Calculated properties

Calculations on inward diffusion of P at the Si-terminated IrSi(011) surface (axes b < a < c, 1.3 P atoms/nm², from its most stable site on the surface to that up to 2.15 Å deep) with rev-vdW-DF2 (remark: not checked against measurements; a lower route may have been missed; the saddle leads to a state with a displaced host atom) yield a ZPE-uncorrected overall barrier of 2.45 eV, a ZPE-corrected barrier minus uncorrected barrier of 0.01 eV and a prefactor of the rate constant at 300 °C of 2.6e+12 s⁻¹.
Calculations on the etch step (*Ge)SiH2(OH) + H(g) → *Ge• + SiH3(OH)(g) (H• breaking the last Si-Ge back bond, from the Si side) on Ge(111) with a full layer of H, one on each top Ge atom (1.25 nm² supercell) with HSE06-D3(BJ)//r2SCAN+rVV10 with a CCSD(T) cluster correction (remark: this method missed its lab check on barriers; no saddle was found; semilocal DFT tends to lower or remove radicals' barriers) yield an overall activation energy with desorption included, taken as the largest climb from any state to a later one of 0.28 eV.
With rev-vdW-DF2//r2SCAN+rVV10, we obtain for the ligand transfer F* + Al(C2H5)3 → C2H5* + AlF(C2H5)2, which hands C2H5 to a top Ga atom (originally bonded to 5 F) on GaF3(01-12) (5-fold-coordinated site) (2.01 nm² supercell) (remark: r2SCAN+rVV10 missed its lab check on barriers; a lower path may exist; a more strongly bound state lies off this path) an overall activation energy with desorption included, taken as the largest climb from any state to a later one of 1.76 eV.
Calculations on O penetration into NiSi(010) (Ni/Si termination) (axes b < a < c, the most weakly bound atom of an adsorbed layer of 10.4 O atoms/nm² (6 per cell), with the others left on the surface, from its most stable site on the surface to that up to 2.15 Å deep) with RPBE on rescaled rev-vdW-DF2 geometries (remark: not checked against measurements; a whole plane shifted sideways, so it may depend on the slab's size) yield a ZPE-uncorrected overall barrier of 2.50 eV.